Within GGA-PBE, the (100) surface of Li2AgF6 in P42/mnm (4.7 Å film) is found to have a density of states within about 0.2 eV of the Fermi level of 0.625 states/eV per atom.

Within GGA-PBE, rock-salt indium(III) phosphide(001) in Fm-3m, #225 (5.5 Å thick film) is found to have a density of states within about 0.2 eV of the Fermi level of 0.636 states/eV per atom.

Ti2CSn MAX phase in P63/mmc, #194 was studied in r²SCAN, where its density of states within about 0.2 eV of the Fermi level equals 0.443 states/eV per atom.

The (001) surface of RuCoSi2 in P21 (4.6 Å film) was studied in r²SCAN, where its density of states within about 0.2 eV of the Fermi level equals 0.629 states/eV per atom.

CoNiGeSi in Pmc21 was studied in r²SCAN, where its density of states within about 0.2 eV of the Fermi level equals 0.300 states/eV per atom.

VPt3(111) in Pm-3m, #221 (4.5 Å thick film) was studied in GGA-PBEsol, where its density of states within about 0.2 eV of the Fermi level equals 0.994 states/eV per atom, its spin polarisation near the Fermi level equals 11.30 % and its largest spin moment on one atom equals 0.139 μB.

Lu2Pd2Pb in P4/mbm, #127 was studied in GGA-PBEsol, where its density of states within about 0.2 eV of the Fermi level equals 0.537 states/eV per atom.

Within DFT-LDA, the (010) surface of TaAl in Cmmm (19.0 Å film) is found to have a density of states within about 0.2 eV of the Fermi level of 0.555 states/eV per atom.